Calculated properties

[r2SCAN on HSE06 geometries] baddeleyite-type HfO2, defect pair of carbon incorporated on the oxygen sublattice and titanium incorporated on the hafnium sublattice, charge -1, spin 1/2, on the O site with 4 Hf at a mean 2.20 Å, about C1 symmetry, nucleus: Hf with 6 O at 2.03 to 2.26 Å and 1 C at 2.34 Å, 2.34 Å from the atom with the most spin (remark: hardly checked against measurements for such a metal; this charge is never the stable one; the isotropic part lacks core polarization): ¹⁷⁷Hf isotropic hyperfine parameter a_iso = 98.7 MHz, ¹⁷⁷Hf anisotropic hyperfine parameter b (A∥ = a + 2b) = 13.4 MHz